Calculated properties

B1 TiC | DFT-PBE | DOS near E$_F$ (about ±0.2 eV): 0.151 states/eV per atom | ⟨v$_F$⟩: 5.673 10⁵ m/s | G$_{Hill}$: 180.1 GPa | polycrystalline Young's modulus (Hill): 435.7 GPa | elastic modulus C$_{11}$: 512.1 GPa | elastic modulus C$_{12}$: 119.0 GPa; vs measured: shear modulus 186 GPa (single crystal, 298 K, carbon-deficient, C/Ti 0.91), Young's modulus 440 GPa, C11 500 GPa (cubic, single crystal, 298 K), C12 110 GPa (single crystal)
monoclinic SnWTe$_4$ (#10), at 4 gigapascals | r2SCAN+rVV10 | DOS near E$_F$ (about ±0.2 eV): 0.485 states/eV per atom
monoclinic Ta$_2$NbW$_2$C$_5$ (#12), uniaxial [001] strain of +1.5%, laterally clamped | DFT-PBEsol | DOS near E$_F$ (about ±0.2 eV): 0.402 states/eV per atom | energy difference ΔE with respect to the unstrained lattice: 3.733 meV per atom | uniaxial stress (+ tensile, − compressive): 8.237 GPa
NbPt2S2Te4 (P3m1), +2% biaxial strain in the (0001) plane, other dimensions held | PBE+D3(BJ) | DOS near E$_F$ (about ±0.2 eV): 0.607 states/eV per atom | energy difference ΔE with respect to the unstrained lattice: 8.956 meV per atom | average of the two in-plane principal stresses (tension taken as positive): 3.070 GPa